DFT results

Calculations on B at the Σ13 (431) symmetric tilt boundary with a [-111] tilt axis in bcc tungsten (0.98 solute atoms per nm²) with RPBE (remark: the same calculation in r2SCAN missed its lab check) yield an E_seg at the most stable site (reference: most stable site in bulk W, negative = bound) of -2.99 eV.